[r2SCAN+U+rVV10] rhombohedral LiMnRuBr6 [R3]: magnetic moment per atom = 0.4 Bohr magnetons per atom
[r2SCAN+rVV10] trigonal V2SI2 [P-3m1]: magnetic moment per atom = 0.0 Bohr magnetons per atom
[r2SCAN] KLa(CO3)2 [P-421m]: magnetic moment per atom = 0.0 Bohr magnetons per atom
[PBE] hexagonal PrPt5 [P6/mmm] (remark: 4f moments left out): magnetic moment per atom = 0.0 Bohr magnetons per atom
[r2SCAN+rVV10] hexagonal Cs2NaBi3 [P63/mmc]: magnetic moment per atom = 0.0 Bohr magnetons per atom
[r2SCAN+rVV10] rhombohedral Zr2AsTe2 [R-3m]: magnetic moment per atom = 0.0 Bohr magnetons per atom
[r2SCAN] hexagonal Ta2GeN [P63/mmc]: magnetic moment per atom = 0.0 Bohr magnetons per atom
[r2SCAN+rVV10] trigonal Eu(OH)Cl [P3m1]: magnetic moment per atom = 1.8 Bohr magnetons per atom